BaZn(CO3)2 [R-3] was studied in r2SCAN+rVV10, where its mass per unit volume equals 4.40 g/cc, its energy relative to competing phases equals 28 meV per atom and its cohesive energy equals 5.67 eV/atom.
Within DFT (r2SCAN), SrRuO4 [I4_1/a, #88] is found to have a volume of 14.6 Å³/atom.